Calculated properties

ScAlN2 in R-3m, +1% uniaxial strain along [11-20]
functional: PET-OMat-S (machine-learned potential)
remark: without LO-TO splitting
highest-frequency Γ mode without LO–TO splitting: 663 cm^-1